| Compound | Symmetry | Case | Method | Remark | Result |
|---|---|---|---|---|---|
| ordered Hf0.75Zr0.25C | Pm-3m, #221 | - | vdW-DF-cx | - | density of states within about 0.4 eV of the Fermi level 0.147 states/eV per atom |
| Sc2GaN3 | Pmmm, #47 | lattice fixed to that of Sc2InN3 | RS-DDH | - | calculated smallest direct gap 1.361 eV |
| AgZn2AlSe2S2 | Fmm2 | - | optB86b-vdW | - | electron effective mass 0.15 m_e |
| Zr4AgZn3 | P4/mmm, #123 | - | PET-OMat-S (machine-learned potential) | - | bulk modulus 103 GPa |
| In4NP2Bi | P3m1, #156 | - | PBEsol | - | volume 25 Å³/atom |
| SbB3O6 | C2, #5 | - | HSE06 | - | calculated smallest direct gap 5.816 eV |
| RbCaH2F | P4/mmm, #123 | - | LDA | - | electron effective mass 0.47 m_e |
| KGaSi | P63/mmc | - | HSE06 | - | calculated band gap 0.7 eV |
| LaNiSb2 | P4/nmm, #129 | +1% isotropic strain within the (110) plane | SevenNet-0 (machine-learned potential) | - | volume 25 Å³/atom |
| LaGa6Zn | P4/mmm | - | WC | - | volume 19 Å³/atom |
| ordered Zn0.5Cd0.5AlBr4 | P1, #1 | - | r²SCAN+D3(BJ) | - | density 3.937 g/cm³; mean distance to the nearest neighbour 2.334 Å; lattice constant a 6.743 Å; lattice constant b 6.752 Å; lattice constant c 9.587 Å; mean distance from the Br site to its first shell of neighbours 2.312 Å |
| NaAlPb2O6 | R3 | - | TASK | - | electron effective mass 0.32 m_e |
| Cs2NiF5 | P4/mmm, #123 | under uniaxial strain of -2.4% in the [001] direction | sX-LDA | - | calculated band gap 3.4 eV |
| HfSn3S6Se2 | C2/m | - | r²SCAN | - | formation energy -0.8 eV/atom |
| La2AlSi | Pmc21, #26 | - | PBEsol | - | calculated band gap 0.0 eV |
| SrZrCu2Zn2 | P-3m1, #164 | lattice fixed to that of SrZrPt2Zn2 | PBEsol | - | density of states within about 0.2 eV of the Fermi level 0.673 states/eV per atom; Drude plasma energy (mean over directions) 4.137 eV; Drude plasma energy (in the basal plane) 4.896 eV; resistivity times mean free path, ρλ (mean over directions) 14.16 10⁻¹⁶ Ω m²; resistivity times mean free path, ρλ (in the basal plane) 10.40 10⁻¹⁶ Ω m² |
| Pt3Ni2Au | P4/mmm, #123 | at 10 gigapascals | AM05 | - | volume 13 Å³/atom |
| LiNa2CuO2 | I4/mmm | - | PBEsol | - | long-wavelength refractive index (mean over directions) 1.984 |
| HfPt2O6 | P-31m, #162 | - | AM05+U | doubtful | hole mass (harmonic mean over directions) 2.245 m_e |
| RaCd2P2 | P-3m1, #164 | - | HSE06 | - | calculated band gap 1.2 eV |
| CdMn2TiO6 | R3, #146 | - | r²SCAN | - | calculated band gap 0.7 eV |
| Al2B3N5 | R3m, #160 | -1.5% isotropic strain within the (0001) plane | r²SCAN+D3(BJ) | - | volume 7 Å³/atom |
| Zn5Cu3 | P4/mmm, #123 | - | PET-OMAD-S (machine-learned potential) | doubtful: it relaxed to a cell whose proportions differ from the given one's by over 8% | elastic constant C44 71.85 GPa; Poisson's ratio (Hill average) 0.310; longitudinal speed of sound in a polycrystal 4.589 km/s; transverse speed of sound in a polycrystal 2.409 km/s; elastic Debye temperature 344.2 K |
| ordered Cs2CdSn0.5Si0.5 | Amm2, #38 | - | OFR2 | doubtful: the gap is so narrow that the bands may be inverted | hole mass (harmonic mean over directions) 0.570 m_e |